DFT results

## Y2Sc2AlN5 (R3m)
PET-OMAD-S (machine-learned potential) results
remark: without LO-TO splitting
highest Γ-point phonon frequency: 648 cm^-1

## N5 Nb2 Ti2 Zr1 (Cm)
PET-OMat-S (machine-learned potential) results
remark: without LO-TO splitting
highest Γ-point phonon frequency: 608 cm^-1